DFT results

a single Cu adatom on bare InAs(110) by r2SCAN+rVV10 (remark: the adatom is metastable, as it's lower once it enters or rearranges the surface) → nearest As neighbor distance at the minimum-energy binding site 2.38 Å, z_ad − z_top(clean) at the lowest-energy site -0.28 Å, QTAIM (Bader) charge at the minimum-energy site 0.10 e, adatom local spin magnetic moment, magnitude, by Hirshfeld analysis at the energetically most favorable site 0.20 μ_B